LaAuO (lanthanum gold oxide) (P4/nmm)
functional: r2SCAN
heat of formation: -2.46 eV atom⁻¹

Nb<sub>2</sub>In intermetallic (I4/mmm)
functional: r2SCAN
cell volume per atom: 19.4 Å³/atom

Ti<sub>2</sub>PtN (titanium platinum nitride) (R-3m)
functional: PBEsol
remark: without LO-TO splitting
highest phonon wavenumber at q = 0 (without LO–TO splitting): 620 cm^-1

BaS<sub>2</sub> (barium sulfide) (I4/mcm), +0.5% biaxial strain in the (001) plane
functional: r2SCAN
theoretical smallest valence-to-conduction band gap at the same k-point: 2.167 eV

ScRh<sub>2</sub>Ag intermetallic (P4/mmm)
functional: BEEF-vdW
remark: without LO-TO splitting
highest phonon wavenumber at q = 0 (without LO–TO splitting): 213 cm^-1

B3AlP3As (Amm2)
functional: HSE06
density: 3.302 g/cm^3
average nearest-neighbor distance: 2.064 Å
a: 3.380 Å
b-axis lattice constant: 6.910 Å
cell length c: 9.786 Å
mean B-site bond distance (CN = 4): 2.059 Å

ordered In<sub>0.2</sub>Ga<sub>0.8</sub>P<sub>0.6</sub>As<sub>0.4</sub> (R3m)
functional: HSE06
heat of formation: -0.44 eV atom⁻¹

BeCdZn<sub>2</sub>S<sub>4</sub> (beryllium cadmium zinc sulfide) (Cm)
functional: DD-RSH-CAM
theoretical band gap: 3.81 eV

HfPtAg<sub>2</sub> intermetallic (I4/mmm)
functional: PBEsol
second-order elastic constant C<sub>13</sub>: 129.1 GPa
second-order elastic constant C<sub>33</sub>: 207.8 GPa
second-order elastic constant C<sub>44</sub>: 79.54 GPa
orientationally averaged unscreened plasma frequency: 4.252 eV
intraband plasma energy for polarisation parallel to the basal plane: 4.846 eV
ħω_p,c: 2.697 eV

Pb<sub>3</sub>Sn<sub>2</sub>Se<sub>4</sub>Te (R3m), +4.5% shear strain between [0001] and [1-100]
functional: HISS
theoretical band gap: 0.58 eV

NbRhSb (niobium rhodium antimonide) (F-43m)
functional: optPBE-vdW
cell volume per atom: 20.2 Å³/atom

ordered AlSb<sub>0.5</sub>As<sub>0.5</sub> (P4/mmm), +1.2% uniaxial strain along [110]
functional: r2SCAN
average DOS within approximately ±0.2 eV of the Fermi level: 0.495 states/eV per atom
average electron speed at the Fermi level: 6.070 10⁵ m/s
strain-induced change in total energy: 0.827 meV atom⁻¹
applied uniaxial stress (σ > 0 for tension): 1.292 GPa